{"formula": "Ti4Ga5Sn", "sg": "P4/m", "xc": "DFT (PBEsol)", "remark": "without LO-TO splitting", "maximum zone-center phonon frequency (no LO-TO splitting) [cm^-1]": 279}
{"formula": "Zr2PS2", "sg": "#166", "xc": "BEEF-vdW", "remark": "without LO-TO splitting", "maximum zone-center phonon frequency (no LO-TO splitting) [cm^-1]": 379}
{"formula": "Hg5SeTe4", "sg": "#8", "xc": "DFT (PBEsol)", "remark": "doubtful: it relaxed to a cell whose proportions differ from the given one's by over 8%; without LO-TO splitting", "maximum zone-center phonon frequency (no LO-TO splitting) [cm^-1]": 158}
{"formula": "Pt4CuGa", "sg": "#12", "xc": "PET-MAD-S 1.6 (machine-learned potential)", "remark": "without LO-TO splitting", "maximum zone-center phonon frequency (no LO-TO splitting) [cm^-1]": 229}